{"compound": "anti-NiAs-type NbN", "system": "ε_biax = +2.4% in the (0001) plane", "method": "DFT-PBEsol", "strain normal to the (0001) plane [%]": -1.288}
{"compound": "Ta2NbN3", "space_group": "R32, #155", "system": "ε_biax = +1.2% in the (0001) plane", "method": "DFT-PBEsol", "lowest optical phonon at the zone centre (negative if imaginary) [cm⁻¹]": 210.6}
{"compound": "alpha-Ti", "space_group": "P63/mmc, #194", "system": "under an applied pressure of 12 GPa", "method": "DFT-PBEsol", "lattice constant a [Å]": 2.817, "lattice constant c [Å]": 4.464, "density [g/cm³]": 5.183, "mean distance to the nearest neighbour [Å]": 2.762, "shortest distance from Ti to its first shell of neighbours [Å]": 2.762, "longest distance from Ti to its first shell of neighbours [Å]": 2.817, "experiment": "Ti (P63/mmc) at ambient pressure: density = 4.5 g/cm³ (wire); Ti (α, hcp, P63/mmc) at ambient pressure: a = 2.95, c = 4.683 Å (commercially pure)"}
{"compound": "Na4I3Br", "space_group": "Pm-3m", "method": "DFT (LDA)", "transverse speed of sound in a polycrystal [km/s]": 1.696, "elastic Debye temperature [K]": 182.8}